Ba2PrRuO6 [C2/m] by r2SCAN shifted to the HSE06 gap (remark: 4f levels left out) → calculated onset above band gap 0.61 eV, onset of direct absorption at 10 per μm 3.10 eV, direct absorption at 589 nm 0.00 per μm, efficiency of an ideal solar cell 0.5 μm thick by direct absorption 5.1 %
TlCoPuCl6 [Cc] by r2SCAN+U → net moment 0.00 μB per atom
Fe3RhIr [Cmcm] by DFT-r2SCAN → sizes of spin moments (with spin-orbit coupling, Rh) 1.11 μB, sizes of spin moments (with spin-orbit coupling, Ir) 0.96 μB, net spin moment (with spin-orbit coupling) 11.46 μB per formula unit
PdSrO3 [P63mc, No. 186] by DFT-r2SCAN → bulk over shear modulus 3.59, longitudinal sound speed 4.12 km/s, transverse sound speed 1.86 km/s, mean sound speed 2.09 km/s, Debye temperature 259 K, minimum lattice thermal conductivity 0.75 W/(m K)